Calculated properties

When Nb5Ga3C (space group P63/mcm) is calculated with DFT (r2SCAN), the volume is 15.4 A^3/atom.